amorphous Sn43Zn29Ga28 oxide / r²SCAN with HSE06's shift (remark: a learned potential made the glass) / RI at 633 nm: 2.020
amorphous Zr76La24 oxide / r²SCAN+rVV10 (remark: a learned potential made the glass) / density: 5.697 g/cm³ / Young's modulus: 127 GPa / avg. CN of cations: 6.63 / mean bond length: 2.228 Å / energy of formation from the elements: -3.71 eV per atom
amorphous Si64Ca36 oxynitride with 29% N / r²SCAN (remark: a learned potential made the glass) / static relative permittivity ε_r: 8.90
Si15.5Al11.5Mg10.2B7.1O29.6N26.2 glass / r²SCAN+rVV10 (remark: a learned potential made the glass) / mean bond length: 1.809 Å / energy of formation from the elements: -2.07 eV per atom